## CdIn4P4S in R3m
G0W0 with spin-orbit coupling results
computed band gap: 1.32 eV

## Mg16Sn16(CN2)N30 in P1, no spin
r²SCAN results
volume: 14.1 Å³ per atom

## Rb₃PSe₄ in I4̄3m, no. 217
rev-vdW-DF2 results
volume: 33.8 Å³ per atom

## hafnium tin carbide MAX phase in P6₃/mmc, no. 194
PBEsol, at 300 K with vibrations results
volume at 300 K with vibrations by PBEsol: 17.09 Å³ per atom

## SrAg₂SiSe₄ in I4̄2m, no. 121
r2SCAN+rVV10 results
density: 5.46 g/cm³
energy above competing phases: 6 meV/atom
cohesive energy: 3.85 eV/atom

## Zr-Fe-Al compound Zr₃Fe₈Al in R3m, no. 160
r²SCAN results
mean energy of a set of vacancies: 2.47 eV

## Zr-Mn-Fe compound ZrMnFe in Amm2, no. 38, (001)-oriented surface
RPBE results
adsorption energy of H by RPBE: -0.81 eV
adsorption energy of CH3 by RPBE: 0.04 eV
adsorption energy of H less that of CH3 by RPBE: -0.85 eV

## lithium thallium molybdenum oxide LiTl₃Mo₂O₈ in P6₃mc, no. 186
HSE06 results
net moment: 0.00 μB per atom

## calcium platinum nitride Ca₃PtN in Pnma, no. 62
r²SCAN results
shear modulus: 31 GPa
Young's modulus: 81 GPa

## dysprosium cobalt silicide DyCoSi in Pnma, no. 62
r²SCAN results
energy of formation: -0.68 eV per atom

## Li6Be3(BO3)4 in P-1
r²SCAN results
bulk modulus: 102 GPa

## chalcopyrite CuAlSe2 in I-42d
HSE06 results
energy of formation: -0.81 eV per atom

## Zr2CoNi in Amm2
r²SCAN results
energy of the cheapest swap of two unlike atoms: 0.11 eV

## barium iridium oxide Ba₃IrO₆ in C2/m, no. 12
r²SCAN results
energy of formation: -2.23 eV per atom

## AgIn₃Sb₂Te₂ in P4̄m2, no. 115, Brᵢ center
r2SCAN+rVV10, against HSE06's band edges results
defect's donor level, below the conduction-band bottom: 0.03 eV
defect's acceptor level, above the valence-band top: 0.42 eV
defect's deepest level, from the nearer band edge: 0.03 eV

## Hf2AsTe2 in R-3m
PBEsol results
net moment: 0.00 μB per atom